First-principles data

Calculations on a 2D sheet of germanium monophosphide (in-plane εxx = εyy = -1.2%) with GGA-PBEsol yield an electron affinity of 3.95 eV. Calculations on a 2D sheet of WSeTe (in-plane εxx = εyy = +1%) with HSE06@PBE (remark: doubtful) yield an electron affinity of 3.06 eV. With WC, we obtain for a 2D sheet of VReS4 (at the lattice parameters of WReS4) an electron affinity of 4.75 eV. With HSE03, we obtain for a sheet of Ga2SeS (-1% biaxial strain in its plane) (remark: doubtful) an electron affinity of 3.58 eV.